At the PET-OMat-S (machine-learned potential) level, B20 CoSi (P213) shows a lowest zone-center optical phonon frequency (negative if imaginary) of 180.0 cm-1.
According to PBE, MgSiN2 (P3m1) (+1% biaxial strain in the (0001) plane) has a lowest zone-center optical phonon frequency (negative if imaginary) of 211.5 cm-1, an average high-frequency dielectric constant of 4.815 and a n_avg (long-wavelength limit, mean over directions) of 2.194.
According to PET-OMat-S (machine-learned potential), 4H-Ge (P63/mmc) has a lowest zone-center optical phonon frequency (negative if imaginary) of 47.63 cm-1.
At the MACE-MPA-0 (machine-learned potential) level, a 2D sheet of thallium iodide (TlI) shows a lowest zone-center optical phonon frequency (negative if imaginary) of 23.46 cm-1.
At the MACE-MPA-0 (machine-learned potential) level, strontium aluminum tin oxide (SrAl2SnO6) (P-3m1) shows a lowest zone-center optical phonon frequency (negative if imaginary) of 89.49 cm-1.
According to Stillinger-Weber (force field), Cd4SeSTe2 (Pm) has a lowest zone-center optical phonon frequency (negative if imaginary) of 57.95 cm-1.
According to PET-OMAD-S (machine-learned potential), SnPbSSe (R3m) has a lowest zone-center optical phonon frequency (negative if imaginary) of 39.88 cm-1.
According to MACE-MPA-0 (machine-learned potential), YScH6O6 (P-6) has a lowest zone-center optical phonon frequency (negative if imaginary) of 73.60 cm-1.
According to LDA, Cs2ClI (R-3m) has a lowest zone-center optical phonon frequency (negative if imaginary) of 52.90 cm-1, an average high-frequency dielectric constant of 2.902, a n_avg (long-wavelength limit, mean over directions) of 1.703 and a double refraction (ne − no) of 0.000.
According to Tersoff (force field), GeSi3 (P-6m2) has a lowest zone-center optical phonon frequency (negative if imaginary) of 86.44 cm-1.
According to PBEsol, tin silicide (SnSi5) (I-4m2) (in the GeSi5 lattice) has a lowest zone-center optical phonon frequency (negative if imaginary) of 63.32 cm-1.
At the PBEsol level, Al2NP (P3m1) (biaxially strained by -2% in the (0001) plane) shows a lowest zone-center optical phonon frequency (negative if imaginary) of 142.5 cm-1.